- Ba5Ga2Al3Sn [P-6m2, no. 187]: HSE elastic stiffness c33 66.43 GPa, elastic stiffness c44 22.25 GPa, ν_VRH 0.204
- LaNi2Ga [P6_3/mmc, no. 194]: GGA-PBEsol elastic stiffness c33 128.3 GPa, elastic stiffness c44 24.98 GPa, ν_VRH 0.319, polycrystalline P-wave velocity 4.330 km/s, shear sound speed (polycrystalline) 2.231 km/s, Debye temperature from elastic wave velocities 285.4 K
- LaAu2AgAl2 [P-3m1, no. 164]: GGA-PBEsol elastic stiffness c33 122.5 GPa, elastic stiffness c44 39.05 GPa, ν_VRH 0.315, polycrystalline P-wave velocity 4.023 km/s, shear sound speed (polycrystalline) 2.089 km/s, Debye temperature from elastic wave velocities 256.6 K
- CaMg2CdTe2Se2 [I4/mmm, no. 139]: r²SCAN elastic stiffness c33 101.2 GPa, elastic stiffness c44 29.82 GPa, ν_VRH 0.254, polycrystalline P-wave velocity 4.420 km/s, shear sound speed (polycrystalline) 2.539 km/s, Debye temperature from elastic wave velocities 284.7 K
- Mo4Ni3 [P6/mmm, no. 191]: BEEF-vdW elastic stiffness c33 477.1 GPa, elastic stiffness c44 83.60 GPa, ν_VRH 0.334
- Mg4ScSe5 [I4/mmm, no. 139]: GGA-PBEsol elastic stiffness c33 129.1 GPa, elastic stiffness c44 28.76 GPa, ν_VRH 0.251, polycrystalline P-wave velocity 5.210 km/s, shear sound speed (polycrystalline) 3.004 km/s, Debye temperature from elastic wave velocities 364.5 K
- Zr3RhCu2Al3 [P-62m]: GGA-PBEsol elastic stiffness c33 190.4 GPa, elastic stiffness c44 96.41 GPa, ν_VRH 0.292
- La6IrSn2 [P-62m, no. 189]: GGA-PBEsol elastic stiffness c33 69.56 GPa, elastic stiffness c44 25.31 GPa, ν_VRH 0.343, polycrystalline P-wave velocity 3.193 km/s, shear sound speed (polycrystalline) 1.562 km/s, Debye temperature from elastic wave velocities 168.4 K
- Ti3TaMn2 [P4/mmm, no. 123]: GGA-PBEsol elastic stiffness c33 245.4 GPa, elastic stiffness c44 28.83 GPa, ν_VRH 0.387, polycrystalline P-wave velocity 5.292 km/s, shear sound speed (polycrystalline) 2.273 km/s, Debye temperature from elastic wave velocities 316.1 K
- Cs4TlCl5 [I4, no. 79]: GGA-PBEsol elastic stiffness c33 30.08 GPa, elastic stiffness c44 3.53 GPa, ν_VRH 0.308, polycrystalline P-wave velocity 2.456 km/s, shear sound speed (polycrystalline) 1.294 km/s, Debye temperature from elastic wave velocities 126.8 K
- La3IrIn3Sn2 [P-62m]: HSE03 elastic stiffness c33 132.2 GPa, elastic stiffness c44 61.85 GPa, ν_VRH 0.224
- CaNb2Ru3 [P4/mmm, no. 123]: GGA-PBEsol elastic stiffness c33 209.6 GPa, elastic stiffness c44 61.11 GPa, ν_VRH 0.288, polycrystalline P-wave velocity 5.353 km/s, shear sound speed (polycrystalline) 2.920 km/s, Debye temperature from elastic wave velocities 378.4 K
- Ir2CoAl4 [R-3m, no. 166]: GGA-PBEsol elastic stiffness c33 278.2 GPa, elastic stiffness c44 63.63 GPa, ν_VRH 0.319, polycrystalline P-wave velocity 5.556 km/s, shear sound speed (polycrystalline) 2.866 km/s, Debye temperature from elastic wave velocities 394.4 K
- Ru5Ni2 [R-3m, no. 166]: GGA-PBEsol elastic stiffness c33 571.5 GPa, elastic stiffness c44 131.9 GPa, ν_VRH 0.275, polycrystalline P-wave velocity 6.612 km/s, shear sound speed (polycrystalline) 3.684 km/s, Debye temperature from elastic wave velocities 523.6 K
- Ni2CuAl4 [R-3m, no. 166]: GGA-PBEsol elastic stiffness c33 241.1 GPa, elastic stiffness c44 56.79 GPa, ν_VRH 0.312, polycrystalline P-wave velocity 6.487 km/s, shear sound speed (polycrystalline) 3.394 km/s, Debye temperature from elastic wave velocities 477.4 K
- La8Zn [I4/mmm]: GGA-PBEsol elastic stiffness c33 46.47 GPa, elastic stiffness c44 22.38 GPa, ν_VRH 0.323, polycrystalline P-wave velocity 2.555 km/s, shear sound speed (polycrystalline) 1.308 km/s, Debye temperature from elastic wave velocities 138.6 K